Calculated properties

alpha-Sr2Cu(BO3)2(001) surface, top layer 2 O, then SrB, from the bulk band edges; HSE06 hybrid DFT; electron affinity χ 2.04 eV
ZnBeTe2(110) surface (Pmn21), top layer ZnBeTe2, then ZnBeTe2, from the bulk band edges; HSE06 hybrid DFT; electron affinity χ 2.87 eV
MgScRhO4(101) surface (Imma), top layer half a layer of Sc, then Mg, from the bulk band edges; HSE06 hybrid DFT; electron affinity χ 1.25 eV
MnGeS4 (C2/m), (100) surface, ending in 2 S over MnGe, from the bulk band edges; r2SCAN+rVV10; electron affinity χ 5.98 eV
AgHg2AlS4(001) surface (I-42m), top layer half a layer of Hg, then 2 S, from the bulk band edges; r2SCAN meta-GGA; electron affinity χ 4.85 eV
Sr2Mn(PO4)(P2O7) (P21/c), (010) slab, top layer Sr (out of SrMnPO3), then O, O (out of PO3), O, PO2 (out of PO3), MnPO (out of SrMnPO) and 2 O, from the bulk band edges; HSE06 hybrid DFT; electron affinity χ 4.50 eV
SrBr2(001) surface (Pnma), top layer half a layer of Br, then Sr, half a layer of Br and 2 Br, from the bulk band edges; HSE06 hybrid DFT; electron affinity χ 2.92 eV
WMoSe4 (P-6m2), (0001) surface, ending in Se over Mo, from the bulk band edges; HSE06 hybrid DFT; electron affinity χ 3.82 eV
C20H44Li2N4(100) surface (P-1), top layer H (out of 3 H), then 2 H (out of 3 H) and CH, from the bulk band edges; r2SCAN+rVV10; electron affinity χ 0.17 eV
KZnAs(11-24) surface (P63/mmc), top layer KZnAs, then KZnAs, from the bulk band edges; HSE06 hybrid DFT; electron affinity χ 2.52 eV
AgScSnS4(001) surface (Imma), top layer Sn2S4, then Ag, from the bulk band edges; r2SCAN meta-GGA; electron affinity χ 5.58 eV
SbOCl (P21/c), (001) surface, ending in SbO over Cl, from the bulk band edges; r2SCAN meta-GGA; electron affinity χ 2.77 eV
ordered Hg0.5Zn0.5Te(112) surface (P-4m2), top layer Te, then HgZn, from the bulk band edges; r2SCAN+rVV10; electron affinity χ 4.58 eV
LiAlCl4(100) surface (P21/c), top layer Cl, then Cl and Al, from the bulk band edges; HSE06 hybrid DFT; electron affinity χ 2.51 eV
lenaite (AgFeS2), (101) slab, top layer S, then Fe, from the bulk band edges; r2SCAN meta-GGA; electron affinity χ 5.57 eV
BiRhS(110) surface (P213), top layer S, then Rh, from the bulk band edges; r2SCAN meta-GGA; electron affinity χ 4.39 eV